Calculated properties

[BEEF-vdW] AlScN2 [R3m, no. 160], +3% isotropic strain within the (0001) plane (remark: without LO-TO splitting): highest phonon wavenumber at q = 0 (without LO–TO splitting) = 657 cm^-1
[DFT-PBEsol] InAu5Ge [P4/mmm, no. 123] (remark: without LO-TO splitting): highest phonon wavenumber at q = 0 (without LO–TO splitting) = 178 cm^-1